Calculated properties

Within BLYP, rhombohedral nickel trifluoride (space group R-3c, No. 167) (remark: without LO-TO splitting) is found to have a top zone-centre optical mode of 509 cm^-1.
Na<sub>6</sub>H<sub>4</sub>IBr (space group C2/m, No. 12) was studied in DFT-r2SCAN, where its harmonic mean of the directional hole effective masses equals 0.714 m_0.
Within DFT (LDA), CaZn2PBr3 (space group Pm) is found to have a calculated VBM–CBM gap of 1.6 eV.
RuSeF (space group P3m1, No. 156) was studied in r²SCAN+rVV10, where its total magnetic moment per atom equals 0.3 μB/atom.
Within DFT (LDA), SnBr2 (space group C2/m) (at 8 GPa) is found to have a mean atomic volume of 24 Å³ per atom.
Within DFT-HSE06, TlPdF<sub>3</sub> (space group Pm-3m, No. 221) is found to have a mean atomic volume of 16 Å³ per atom.
Within DFT-HSE06, BaMgZn<sub>2</sub> (space group Amm2, No. 38) (remark: without LO-TO splitting) is found to have a top zone-centre optical mode of 190 cm^-1.
Within optB88-vdW, LaAuGa<sub>6</sub> (space group P4/mmm, No. 123) (at 5 GPa) is found to have a DOS within ~0.2 eV of E<sub>F</sub> of 0.276 states/eV per atom.
sodium diselenide (NaSe) (space group P-62m, No. 189) was studied in DFT-r2SCAN, where its enthalpy of formation equals -1.0 eV per atom. Measurements on NaSe (P-62m) find a formation enthalpy of -194.2 kJ/mol.
Within DFT-HSE06, GaInPSb (space group I2<sub>1</sub>2<sub>1</sub>2<sub>1</sub>, No. 24) is found to have a calculated E<sub>g</sub> (direct) of 0.559 eV.
Sr<sub>4</sub>Al<sub>6</sub>O<sub>12</sub>Te sodalite was studied in DFT-HSE06 (remark: without LO-TO splitting), where its top zone-centre optical mode equals 947 cm^-1.
Within DFT-r2SCAN, Ni<sub>6</sub>Cu<sub>2</sub>C (space group Fm-3m, No. 225) (on the lattice of Ni6Zn2C) is found to have an electron-phonon coupling strength λ of 0.050 and a 300 K electron mean free path of 28.20 nm.